Simulation summary

rhombohedral MoCrF6 (R-3) was studied in r2SCAN+rVV10, where its maximum spin magnetic moment on a single atom equals 2.626 μB.